{"compound": "SiH₂I₂* dissociation to SiH₂I* and I* on the Ni/Si-terminated NiSi(111) surface at a preadsorbed Cl coverage of 6.9 nm⁻²", "system": "1.16 nm² surface supercell", "method": "r2SCAN+rVV10//rev-vdW-DF2", "remark": "not checked against measurements; it may split as it lands", "reaction energy for separately adsorbed reactants and products [eV]": -0.52}
{"compound": "SiH₃I* → SiH₂I* + H* on the Sc/Si-terminated ScSi(010) surface (lattice constants c < a < b)", "method": "r2SCAN+rVV10//rev-vdW-DF2", "remark": "not checked against measurements; a pose with a barely broken bond is lower; a bond is so stretched that an adsorbate may be little more than its pieces", "reaction energy for separately adsorbed reactants and products [eV]": -0.63}